Calculated properties

isolated slab with 6 metal-atom layers built from bulk P42/nmc ZrO2 in the (101) orientation, indexed on a 3.6 × 3.6 × 5.2 Å cell, with 2 H2O taken up on each face, doped with 1 Sr for Zr and 1 O vacancy per 45 Å² cell, dopants in the second cation layer by r2SCAN on r2SCAN+rVV10 geometries (remark: the same calculation in r2SCAN+rVV10 missed its lab check; includes a lasting rearrangement of the host; includes a rearrangement of a face with the dopants in the middle) → strontium segregation energy relative to the mid-slab position, negative values favorable -0.652 eV per Sr